Sr2CaLaS4 (P2/m) by r2SCAN+rVV10 -> volume per atom 25.5 A^3/atom
Y4Cu7O16 (P-1) by r²SCAN -> Y 4d orbital occupancy per atom 1.1, occupied Y 4d band center relative to the valence band maximum -3.62 eV, Cu 3d orbital occupancy per atom 9.1, occupied Cu 3d band center relative to the valence band maximum -3.60 eV, O 2p orbital occupancy per atom 4.9, occupied O 2p band center relative to the valence band maximum -3.39 eV
Rb2NaSnOF5 (I4mm, no. 107) by r²SCAN -> VB1–VB2 splitting 0.00 eV
RbCoRuF6 (P-1, no. 2) by HSE -> calculated Eg (direct) 2.53 eV
Ba2SiSe2S2 (P21/m, no. 11) by r2SCAN+rVV10 -> VB1–VB2 splitting 0.16 eV
K2Au2UTe4 (C2/m, no. 12) by r2SCAN+rVV10 -> shortest Au–Te distance 2.74 Å, shortest U–Te distance 3.05 Å, shortest K–Te distance 3.45 Å
Li2SrNpF8 (C2, no. 5) by r2SCAN+U -> average Bader volume per Li atom 3.1 Å³, average Bader volume per Sr atom 15.8 Å³, average Bader volume per Np atom 15.2 Å³, average Bader volume per F atom 15.0 Å³
BiCl (C2/m, no. 12) by r2SCAN+rVV10 -> electron effective mass along the b axis 0.14 m0, effective mass of electrons at an angle of 7° to the crystallographic a axis 0.22 m0, electron effective mass at 7° from c* 3.0 m0